First-principles data

NbV2CN2 (space group Amm2, no. 38) | PBEsol (remark: without LO-TO splitting) | highest zone-center phonon frequency 637 cm⁻¹
Hf4TaW3Si4 (space group I-42m, no. 121) | PBEsol (remark: without LO-TO splitting) | highest zone-center phonon frequency 376 cm⁻¹
ZrCu2 (space group P2_1/m, no. 11), on the lattice of ZrGe2 | MACE-MPA-0 (machine-learned potential) (remark: without LO-TO splitting) | highest zone-center phonon frequency 211 cm⁻¹
RuIrNi2Al4 (space group Pmm2, no. 25) | MACE-MPA-0 (machine-learned potential) (remark: without LO-TO splitting) | highest zone-center phonon frequency 351 cm⁻¹
GaAl3N3As (space group Pm, no. 6), -0.8% uniaxial strain along [100] | PBEsol (remark: without LO-TO splitting) | highest zone-center phonon frequency 711 cm⁻¹
orthorhombic PdSi, -2.4% uniaxial strain along [001] | PBEsol (remark: without LO-TO splitting) | highest zone-center phonon frequency 384 cm⁻¹
CsNaCdTe2 (space group I-4m2, no. 119) | LDA (remark: without LO-TO splitting) | highest zone-center phonon frequency 218 cm⁻¹
antiperovskite Sc3InN (space group Pm-3m), -1.2% uniaxial strain along [110] | PET-OMat-S (machine-learned potential) (remark: without LO-TO splitting) | highest zone-center phonon frequency 479 cm⁻¹
Li6S2Se (space group I4/mmm) | PBEsol (remark: without LO-TO splitting) | highest zone-center phonon frequency 477 cm⁻¹
Sn3Te5Se (space group R3, no. 146) | rVV10 (remark: without LO-TO splitting) | highest zone-center phonon frequency 138 cm⁻¹
NiAs-type ScTe (space group P63/mmc), +2% uniaxial strain along [1-100], other dimensions held | PBEsol (remark: without LO-TO splitting) | highest zone-center phonon frequency 220 cm⁻¹
HfSnS2Se2 (space group P-3m1, no. 164) | PET-MAD-S 1.6+D3(BJ) (machine-learned potential) (remark: without LO-TO splitting) | highest zone-center phonon frequency 359 cm⁻¹
WGa2 (space group R-3m) | r2SCAN (remark: without LO-TO splitting) | highest zone-center phonon frequency 331 cm⁻¹
Ga3AlAsSb3 (space group Pmm2, no. 25), +1.2% biaxial strain in the (100) plane | PBEsol (remark: without LO-TO splitting) | highest zone-center phonon frequency 324 cm⁻¹
HfZrSe3Te (space group P3m1, no. 156) | r2SCAN+D3(BJ) (remark: without LO-TO splitting) | highest zone-center phonon frequency 253 cm⁻¹
wurtzite MgSe (space group P63mc) | r2SCAN (remark: without LO-TO splitting) | highest zone-center phonon frequency 296 cm⁻¹
HfTiN2S (space group I4mm, no. 107), +1% biaxial strain in the (001) plane, other dimensions held | LC-ωPBE+SOC (remark: without LO-TO splitting) | highest zone-center phonon frequency 690 cm⁻¹
TiRu2NiAl2 (space group Cmmm, no. 65), on the lattice of TiRu2RhAl2 | r2SCAN (remark: without LO-TO splitting) | highest zone-center phonon frequency 336 cm⁻¹
CTe2 (space group Ibam) | optB88-vdW (remark: without LO-TO splitting) | highest zone-center phonon frequency 1015 cm⁻¹
SrBeSbH (space group P3m1, no. 156), -1.5% uniaxial strain along [0001] | LDA (remark: without LO-TO splitting) | highest zone-center phonon frequency 1498 cm⁻¹
CMn2 (space group P-3m1, no. 164) | HSE06 (remark: without LO-TO splitting) | highest zone-center phonon frequency 559 cm⁻¹
orthorhombic Cu2ZnSiS4 | r2SCAN (remark: without LO-TO splitting) | highest zone-center phonon frequency 516 cm⁻¹
Pt2AuHg3 (space group P4/mmm), at 3 GPa | CHGNet 0.3.0 (machine-learned potential) (remark: without LO-TO splitting) | highest zone-center phonon frequency 135 cm⁻¹
Cs2SrCdCl6 (space group Fm-3m, no. 225), -1.6% biaxial strain in the (110) plane | r2SCAN (remark: without LO-TO splitting) | highest zone-center phonon frequency 292 cm⁻¹